Calculations on a single Ni adatom on Zn(0001) with r²SCAN+rVV10 (remark: the adatom is partly embedded, or the surface buckles under it) yield a distance to the closest Zn atom at the energetically most favorable site of 2.16 angstrom, an adsorption height at the most stable site, measured from the clean surface's topmost atom of 1.18 angstrom, a Bader charge at the lowest-energy site of -0.23 e and a size of the adatom's Hirshfeld spin moment at its lowest-energy binding site of 0.00 Bohr magnetons.